crystal; space group; theory; result
KYGeS4; P21; r2SCAN+rVV10; "closest Ge–S contact distance 2.18 Å; closest Y–S contact distance 2.78 Å; closest K–S contact distance 3.16 Å"
CaIn2Se4; Cccm; r2SCAN+rVV10; "closest In–Se contact distance 2.56 Å; closest Ca–Se contact distance 3.12 Å"
NaNdO2; #141; r²SCAN; "closest Na–O contact distance 2.40 Å; closest Nd–O contact distance 2.40 Å"
SrSc2O4; #63; r²SCAN; "closest Sc–O contact distance 2.04 Å; closest Sr–O contact distance 2.43 Å"